We ran r2SCAN on trigonal NaCsSeF₆ [P312] and found that its formation energy is -2.34 eV/atom. We ran PBEsol on cubic CsAsN₂ [Fd-3m] and found that its bulk modulus is 113 GPa.